{"formula": "a-SiO2 with an OH site density of 4.1 sites/nm²", "case": "reaction O-H* + Ru(EtCp)(dmpd) → O-Ru(EtCp)* + Hdmpd (Ru(EtCp)(dmpd) = (2,4-dimethylpentadienyl)(ethylcyclopentadienyl)ruthenium) at a full inhibitor layer of trimethoxy(propyl)silane (bound by Si(nPr)(OMe)3 + H* → SiC5H13O2* + CH4O; 2.8 per nm²), supercell area 1.45 nm², p_gas = 10 Pa", "xc": "transition-state theory on r²SCAN+rVV10", "remark": "not checked against measurements; from a constrained structure, not a true saddle; one patch of a glass that a learned potential made; the slab has a lower form; with estimated vibrations", "Arrhenius activation energy of the reaction from the adsorbed state (250 °C) [eV]": 3.98, "log10 of the prefactor of the reaction from the adsorbed state in s⁻¹ (250 °C)": 13.4, "log10 of the rate constant of the reaction from the adsorbed state in s⁻¹ (250 °C)": -25.0, "log10 of the reaction probability per collision (250 °C)": -38.8}
{"formula": "isolated slab of 6 cation layers cleaved from bulk brookite TiO2 parallel to (100)", "case": "Miller indices referred to a 9.2 × 5.4 × 5.1 Å cell, 3 HF adsorbed per 28 Å² surface cell on each side", "xc": "r²SCAN+rVV10", "remark": "not checked against measurements", "surface energy (mean of both faces, relative to the crystal and free HF at 0 K) [J/m2]": -1.11, "energy change from the bare film (per HF taken up, negative if favorable) [eV]": -1.439}